Calculated properties

crystal & case & functional & computed band gap (at the transition state) [eV] \\
\hline
cation-codoped polar orthorhombic ZrO$_{2}$ containing Si (3.12% of cation sites) and Sn (3.12% of cation sites) & σ = 0, one Zr$_{30}$SiSnO$_{64}$ SQS supercell, coherent polarization reversal with polar/spacer layer exchange & HSE06 on r2SCAN+rVV10 geometries & 5.5 \\